First-principles data

r²SCAN run on K3Ca2SbO6 (space group C2/m), (131) surface finished: surface energy γ = 0.6 J/m^2